When the Si_Ge-Al_Ge associate in alpha-quartz GeO2 (P3121, trigonal) (charge +1, spin 1, about C1 symmetry, nucleus: Ge with 4 O at 1.71 to 1.86 Å, 1.86 Å from the atom with the most spin) is calculated with DD-PBE0 on HSE06 geometries, the ⁷³Ge quadrupolar coupling constant is -62.1 MHz and the integrated spin magnetization in the atom's Voronoi volume is -0.010 electrons.